Task: estimate the r2SCAN meta-GGA result for a (001)-oriented surface of ZrTa5Mo6 [Immm, #71] (slab thickness = 20.4 Å).
Answer: work function Φ 4.73 eV